wurtzite Al₀.₇₅Sc₀.₂₅N co-doped with Be on 8.33% of cation sites and O on 8.33% of anion sites, 0 GPa, Al₃₂Sc₁₂Be₄N₄₄O₄ quasirandom supercell, single configuration by r2SCAN+rVV10 => mean Bader net atomic charge on aluminum 2.50 e, mean Bader net atomic charge on beryllium 1.73 e, mean Bader net atomic charge on scandium 1.89 e, mean Bader net atomic charge on nitrogen -2.34 e, mean Bader net atomic charge on oxygen -1.68 e
Mo (space group Im3̄m), interstitial bromine diffusion, highest saddle point for 3D diffusion, Br coordinated by 5 Mo, host Mo displaced from lattice sites by r2SCAN (remark: rough, from a coarse k-mesh) => defect relaxation volume 24.9 Å^3
brookite TiO2 with 1 Al for Ti and 1 P for Ti in 16 formula units, lowest-energy configuration found, zero stress by r2SCAN+rVV10 (remark: this method missed its lab check; the rutile cell can't hold a distortion that may lower it; these methods wrongly put other TiO2 phases below rutile; the brookite cell's phonons weren't tested) => ΔE_tot w.r.t. the rutile-type phase 4.5 meV per formula unit
tetragonal GeO₂, substitutional nitrogen on the oxygen site (N_O) by DD-RSH-CAM (remark: this method missed its lab check on levels) => zero-phonon line (ZPL) for hole capture at q = -1 3.41 eV, relaxation energy for hole capture in charge state -1 1.26 eV, average vibrational quantum for hole capture by a center of charge -1 71 meV, lower bound on the HR factor for hole capture at charge -1 17.7, classical barrier for nonradiative hole capture in charge state -1 0.91 eV, vertical emission energy for radiative hole capture by the -1 state 2.14 eV
H_i in a-In-Ga-Zn-O (In:Ga:Zn = 3:2:1), defect charge -1, In–H bond of 1.75 Å, H to nearest O 2.40 Å by r2SCAN (remark: a learned potential made the glass; this method's wavenumbers just missed their lab check) => largest harmonic wavenumber of the hydrogen vibrations 1621 1/cm, q_Bader(H) -0.39 e
reaction [Cu(H₂O)₆]²⁺ + Br⁻ ⇌ [CuBr(H₂O)₄]⁺ + 2 H₂O in aqueous solution by ωB97M-V/C-PCM//B3LYP-D4 with no outer waters (remark: the same calculation in ωB97M-V/SMD missed its lab check) => log₁₀ K_bind (25 °C) 6.6
the gas-phase dissociation TiBr4 → TiBr3 + Br by PBE0-D3(BJ)//ωB97X-D3(BJ) (remark: not checked against measurements) => 0 K bond dissociation energy 3.15 eV
W2OsB2 (space group Pnnm), r2SCAN structure, axes c < a < b by HSE06 + Boltzmann transport with a constant mean free path (remark: the same calculation in r2SCAN missed its lab check; the mean Hall coefficient's sign depends on the scattering that is assumed) => ordinary RH (B ∥ a, B → 0, 295 K) -0.124 ×10⁻¹⁰ m³/C, ordinary Hall coefficient for B ∥ b and ωcτ ≪ 1 at 295 K (RH < 0 for electrons) 0.348 ×10⁻¹⁰ m³/C, low-field ordinary Hall coeff. (295 K, B ∥ c, n-type negative) 0.503 ×10⁻¹⁰ m³/C, direction-averaged initial slope dρ_H/dB of the ordinary Hall resistivity at 295 K (negative if electron-like) 0.242 ×10⁻¹⁰ m³/C
monoclinic P21/c HfO₂ with 6.25% cation-site Al doping and 1.56% of O sites vacant for charge compensation, in-plane lattice fixed to the polar phase's (111) plane at 0% biaxial strain, most stable orientation of this phase, one Hf₃₀Al₂O₆₃ special quasirandom structure by r2SCAN+rVV10 (remark: not checked against measurements; the monoclinic phase is strongly distorted) => total energy relative to the ferroelectric orthorhombic (Pca2_1) film 19.3 meV per formula unit
Hf (space group P6₃/mmc), interstitial hydrogen diffusion, tunneling neglected, fastest direction, almost isotropic, at 1 bar H₂, assuming a dilute solution and no compound formation by RPBE + harmonic transition-state theory on rescaled r2SCAN geometries and vibrations (remark: the same calculation in r2SCAN missed its lab check on activation energies) => log₁₀[Φ/(atoms m⁻¹ s⁻¹)] at 400 °C 17.6, log₁₀[Φ/(atoms m⁻¹ s⁻¹)] at 800 °C 18.3
HfSiO4 (space group I41/amd), vacancy of O, charge +1, spin 1/2, about Cs symmetry by PBEsol on HSE06 geometries (remark: this charge is never the stable one) => total spin population on the Hf atoms 0.14 electrons, total spin population on the O atoms 0.36 electrons, total spin population on the Si atoms 0.50 electrons
amorphous In-Ga-Zn oxide (In:Ga:Zn = 10:1:1), H atom (neighbours Zn at 1.83 Å (which has 5 O), In at 2.44 Å (5 O); nearest O at 2.24 and 2.49 Å) with the most spin in its sphere at interstitial H (charge 0; as H on metal; nearest metals Zn at 1.8 Å, In at 2.4 Å, Ga at 2.7 Å, In at 3.0 Å and Ga at 3.1 Å) by HSE06 on r2SCAN geometries (remark: a learned potential made the glass; this form is never the stable one in HSE06) => ¹H Fermi contact hyperfine coupling 1073 MHz, smallest-magnitude principal value of the ¹H hyperfine tensor 1069 MHz, principal value of A(¹H) with the second-largest magnitude 1074 MHz, A_max(¹H) (hyperfine principal value of largest magnitude) 1077 MHz
α-GeSe (space group Pnma), substitutional hydrogen on the selenium site (H_Se), under the most favourable growth conditions for the dopant, Δμ_H = -0.71 eV and Δμ_Se = -0.45 eV relative to the elemental phases by r2SCAN+rVV10 with HSE06 band edges (remark: not checked against measurements) => formation energy in the +1 charge state with the Fermi level at the valence band maximum 1.91 eV, formation energy in the 0 charge state with the Fermi level at the valence band maximum 2.75 eV, formation energy in the -1 charge state with the Fermi level at the valence band maximum 3.36 eV, energy of defect formation with the Fermi level at the gap centre 2.59 eV
a stack of MoSe2, MoSe2 and WSe2 (bottom to top) in AbA BaB AbA stacking, sites lettered from the bottom, anions in capitals, strained to a common lattice by optB86b-vdW (remark: not checked against measurements) => in-plane lattice parameter a 3.293 Å, interlayer adhesion energy per interface 25.35 meV/Å², electrostatic potential offset between vacuum plateaus (top minus bottom) 39.5 mV, out-of-plane polarization P_2D (positive upward) 0.350 pC/m
Cu(100) at a terrace loading of 1.0 Br/nm², etch step *CuBr + *Br → CuBr2(g) (the Cu is an adatom, and takes Br from the terrace), 1.01 nm² surface cell by r2SCAN+rVV10 (remark: not checked against measurements; the open-shell product is less sure) => energy of reaction with the products at infinite separation 4.04 eV, energy of the desorbed gaseous product relative to its adsorbed state 3.96 eV
amorphous In-Ga-Zn oxide (In:Ga:Zn = 1:4:1), O atom (bonded to 2 In and 1 Ga; 2.82 Å from the defect) at an O vacancy holding one H (charge +1; as H on metal; the missing O was bonded to 1 In and 2 Ga; nearest metals Ga at 1.7 Å, Ga at 1.9 Å, In at 2.2 Å, Ga at 3.4 Å and In at 3.4 Å) by r2SCAN (remark: such values missed their lab check; a learned potential made the glass) => ¹⁷O C_Q 4.91 MHz, ηQ 0.49